Task: estimate the ωB97M-V/SMD//B3LYP-D4 result for Si–Ge bond scission in aqueous Si(GeH3)3-GeH3, a molecular model of SiGe, by H2O with the aid of H3PO4 (direct mechanism with no adduct intermediate, 3 additional explicit waters, etchant concentration 1 mol/L) (remark: this method missed its lab check; no saddle was found, so a constrained structure stands in for it).
Answer: electronic energy of the first transition state relative to the separated reactants (Si-O forms, Si-Ge breaks and H transfer) 84.9 kJ/mol